Computed values

- ordered Na0.5Li1.5SnO3 in P1: DFT-r2SCAN mean distance from Li to its 5 nearest neighbours 2.180 Å